Simulation summary

Crystal & Case & Functional & Remark & Result \\
\hline
amorphous SiO2 with 4.1 OH per nm² & band of the antisymmetric C-H stretch of CH3 bonded to Si (4 modes per cell) at the reacting site after the step O-H* + SiMe3Cl → O-SiMe2Cl* + CH4, 1.5 nm² cell & rev-vdW-DF2 & such values missed their lab check in r2SCAN+rVV10; one small patch, and a learned potential made the glass; the product may have lower forms & harmonic vibrational frequency (intensity-weighted average) 3027 cm⁻¹ \\
bare Si(100), with buckled dimers (p(2×2)) & Al atom (in C4H10AlO; bonded to O and C, and to Si of the surface) of reacted AlMe2(OiPr) (split into C4H10AlO (on Si) and CH3 (on Si)), coverage 0.85 per nm² & HSE06 ΔSCF on r²SCAN+rVV10 geometries & not checked against measurements; other products may be lower & shift in aluminum 2p3/2 binding energy from that of aluminum bonded to O and 2 C in dimethylaluminium isopropoxide vapour -0.13 eV \\
Co-doped (10-11)[1-210] symmetric tilt grain boundary in hcp Ru & substitutional solute on the Ru site, 1.52 atoms nm⁻² & DFT (r2SCAN) & the functionals differ on the solute's moment & magnetic moment of the Co solute 1.49 μB \\
hydroxylated monoclinic HfO2(-111), with 2.3 terminal OH and 2.3 bridging OH per nm², after replacing 3.1 OH per nm² by Br & reaction OH(surface) + 1/2 Br2(g) → Br(surface) + 1/2 O2(g) + 1/2 H2(g), 1.31 nm² cell & r²SCAN+rVV10 & not checked against measurements & mean energy change of the reaction on going from zero to this coverage 1.48 eV \\
amorphous InGaZnO4 with 6.9 OH per nm² & Si atom (bonded to 3 H and N, and to O of the surface) of intact adsorbed trisilylamine, coverage 0.86 per nm² & PBEsol ΔSCF on r²SCAN+rVV10 geometries & its lab check passed, but had no case like this; one small patch, and a learned potential made the glass; the surface is metastable, as it has a lower form; at best metastable, as a reacted form is lower & Si 2p3/2 XPS binding energy referred to the vacuum level of the surface before adsorption and calibrated to a single measured peak 105.59 eV \\
amorphous Al2O3 with 7.2 OH per nm² & reaction O-H* + AlMe2(OiPr) → O-AlMe(OiPr)* + CH4 (AlMe2(OiPr) = isopropoxodimethylaluminium), 1.11 nm² cell & r²SCAN+rVV10 & not checked against measurements; one patch of a glass that a learned potential made; the slab has a lower form & energy change of reaction from isolated reactants to adsorbed products -3.39 eV; E(separated products) − E(separated reactants) -3.25 eV; ΔE$_{des}$ (gaseous product) 0.13 eV \\
the gas-phase dissociation MoO2Cl(OiPr) → MoOCl(OiPr) + O & - & PBE0-D3(BJ)//ωB97X-D3(BJ) & not checked against measurements & bond dissociation energy D_0 6.14 eV \\
gaseous dimethyl ether (Me2O) & C atom (bonded to 3 H and O; one of 2 alike), gas phase, single molecule & r²SCAN+rVV10 & - & shortest C-H bond distance 1.09 angstrom; longest C–H bond length 1.10 angstrom; bond distance R(C–O) 1.41 angstrom \\